Calculated properties

## 4H-SiC(0001̄) with bilayer-height steps and H termination away from the reaction site, reaction B(CH3)3(g) → B(CH3)2* + CH3* (dissociative adsorption; B(CH3)2 goes to the C atom and CH3 to the Si atom) at an atom of a step's edge and a top atom bonded to it (bare Si and bare C), 2.62 nm² cell
r2SCAN+rVV10 results
length of the new B-C bond in the product: 1.57 Å
length of the new C-Si bond in the product: 1.89 Å